When an ultrathin sheet of Sn$_{2}$SSe$_{3}$ (space group #6) (2 layers) is calculated with rev-vdW-DF2 (remark: doubtful), the electron effective mass is 0.33 m_e.
When B6N3AsP2 (space group P31m) is calculated with DFT-PBEsol (remark: doubtful), the electron effective mass is 0.48 m_e.
We ran r2SCAN+rVV10 on an ultrathin sheet of Sn$_{3}$S$_{2}$Se$_{4}$ (space group #8) (2 layers) (remark: doubtful) and found that its electron effective mass is 0.33 m_e.
When WMoTe4 (space group Cm) is calculated with PBE+D3(BJ) (remark: doubtful), the electron effective mass is 0.45 m_e.